Calculations on ordered Hf0.4Zr0.6S2 in C2/m, monoclinic with r2SCAN+D3(BJ) yield a ΔH_f of -1.89 eV atom⁻¹.
With r2SCAN+D4, we obtain for brucite MgH2O2 (remark: doubtful: it includes the strain energy of another functional's geometry) a ΔH_f of -1.93 eV atom⁻¹. In experiments on it, the formation enthalpy is -925 kJ/mol (trigonal).
With GGA-PBEsol, we obtain for Sr2ZrTiO6 in P4/mmm, tetragonal a ΔH_f of -3.31 eV atom⁻¹.
With GGA-PBEsol, we obtain for PdTa2S4Se2 in Cm, monoclinic (remark: doubtful: it includes the strain energy of another functional's geometry) a ΔH_f of -0.86 eV atom⁻¹.
Calculations on ordered Bi2S1.5Te1.5 in Cm, monoclinic with r2SCAN+rVV10 (remark: doubtful: it includes the strain energy of another functional's geometry) yield a ΔH_f of -0.34 eV atom⁻¹.
With PET-OMAD-S (machine-learned potential), we obtain for TaSiAs in P4/nmm, tetragonal a ΔH_f of -0.59 eV atom⁻¹.
Calculations on In6As2Sb3P in Cm, monoclinic with revPBE (remark: doubtful: it includes the strain energy of another functional's geometry) yield a ΔH_f of 0.01 eV atom⁻¹.
With PBE+D3(BJ), we obtain for a two-dimensional crystal of WSSe in P-3m1, trigonal (1 monolayer) a ΔH_f of -0.63 eV atom⁻¹.
Calculations on a two-dimensional crystal of Sn3S4Se2 in C2/m, monoclinic (1 monolayer) with vdW-DF-C09 yield a ΔH_f of -0.42 eV atom⁻¹.
With PET-OMAD-S (machine-learned potential), we obtain for TaTiAl8 in P2/m, monoclinic a ΔH_f of -0.09 eV atom⁻¹.
Calculations on Ni2SbTe2 in P63/mmc with GGA-PBE yield a ΔH_f of -0.27 eV atom⁻¹.
With MACE-MPA-0 (machine-learned potential), we obtain for SnCuO2 in P4mm, tetragonal (remark: doubtful: it includes the strain energy of another functional's geometry) a ΔH_f of -0.94 eV atom⁻¹.
Calculations on PtPb4 in P4/nbm, tetragonal with PET-MAD-S 1.6 (machine-learned potential) yield a ΔH_f of -0.17 eV atom⁻¹.
Calculations on In2GaAlSb4 in I-42m with DFT-LDA yield a ΔH_f of -0.13 eV atom⁻¹.
With r2SCAN meta-GGA, we obtain for Ti2FeCo in P4/mmm, tetragonal (remark: doubtful: it includes the strain energy of another functional's geometry) a ΔH_f of -0.34 eV atom⁻¹.
With GGA-PBEsol, we obtain for BaPbTi2O6 in Pmm2, orthorhombic (remark: doubtful: it relaxed to a cell whose proportions differ from the given one's by over 8%) a ΔH_f of -2.81 eV atom⁻¹.